the gas-phase reaction VCl2 → VCl + Cl was studied in PBE0-D3(BJ), where its d_reactant(V-Cl), leaving ligand equals 2.190 Å, its total Mayer-Wiberg bond order to the leaving ligand equals 0.82, its relaxed force constant of the bond that breaks equals 224 N/m, its Bader fragment charge of the leaving ligand before dissociation equals -0.67 e and its non-ZPE-corrected dissociation energy to fragments in their unrelaxed geometries equals 462 kJ/mol.